Q: What does r2SCAN+rVV10 give for Pb4Br4ICl3 (space group Cm)?
A: The electron effective mass m* is 0.65 m0.

Task: estimate the GGA-PBEsol result for Ba$_2$SrAs$_2$O$_8$ (space group #166).
Answer: electron effective mass m* 0.41 m0

Task: estimate the r²SCAN result for BaAgO4 (space group P-1).
Answer: electron effective mass m* 2.21 m0

Q: What does optB86b-vdW give for K2ScSbS4 (space group P2/m)?
A: The electron effective mass m* is 0.86 m0.